First-principles data

When Lu₄Rh₇Ge₆ (space group Im3̄m) (at the r2SCAN equilibrium geometry) is calculated with HSE, the ballistic conductance per area (across the (001) plane) is 0.293 ×10¹⁵ S/m², the ballistic conductance per area (across the (110) plane) is 0.306 ×10¹⁵ S/m² and the ballistic conductance per area (across the (111) plane) is 0.310 ×10¹⁵ S/m².

We ran r²SCAN on an O vacancy near the interface of SiO2 on relaxed Si0.25Ge0.75(001) (0.1 Å into the Si0.25Ge0.75 from interface 1, total charge 0, reaction: Si-Si + H2 → Si-H + H-Si) (remark: one path at one site in one model; not checked against measurements) and found that its reverse barrier is 1.68 eV.

We ran GGA-PBEsol on the band of the Si-O stretch of O bonded to Hf and Si (mixed with the Hf-O stretch of O bonded to Hf and Si; one mode per cell) at the reacting site after the step O-H* + HfBr4 → O-HfBr3* + HBr on α-cristobalite SiO₂(101) surface with 4.9 single silanol groups per nm² (A_cell = 1.6 nm²) (remark: not checked against measurements; the product may have lower forms) and found that its infrared intensity (per cell, field normal to the surface) is 380 km/mol.

When a silver atom occupying a gallium lattice site in IGZO (space group P2/m) (host with row-type Ga–Zn order, defect in charge state q = -2) is calculated with r²SCAN, the Bader charge of Ga (mean over 2 atoms 3.4 Å from the defect's centre) is 1.91 e, the Bader charge of Zn (mean over 2 atoms 3.4 Å from the defect's centre) is 1.31 e, the Bader charge of In (one atom 3.6 Å from the defect's centre) is 1.93 e and the Bader charge of O (one atom 4.1 Å from the defect's centre) is -1.31 e.

When fluorine adatom on the (111) surface of molybdenum is calculated with optB88-vdW//rev-vdW-DF2 (remark: the same calculation in rev-vdW-DF2 missed its lab check), the adsorption energy (negative if bound) is -5.37 eV and the formation energy (against HF(g) and H2(g)) is -1.57 eV.

We ran RPBE on Au (space group Fm-3m) (in shear on (111) along [11-2], other stresses relaxed) (remark: so low a stress is rough, and there may be a later peak) and found that its true shear stress (at 17.5% shear strain) is 0.36 GPa.

We ran r²SCAN on migration of the iodine interstitial in metallic rhodium (space group Fm3̄m) (I kicks out Rh and occupies its site, highest TS for 3D diffusion, CN(I) = 12 Rh, matrix Rh off-site) and found that its Bader charge of I is 0.28 e and its Bader volume of I is 16.7 Å³.

When bond scission in cyclo[CH(SiCl)CHCHCHCH]* giving (Cp)* and SiCl* on the Si-terminated (210) facet of TiSi (cell edges b < c < a) is calculated with rev-vdW-DF2 (remark: the saddle has no imaginary mode on a rigid slab), the Si-C distance in the transition state (breaking bond) is 1.99 Å, the net Bader charge on the adsorbate in the transition state is -0.90 e and the zero-point correction to the forward barrier is -0.03 eV.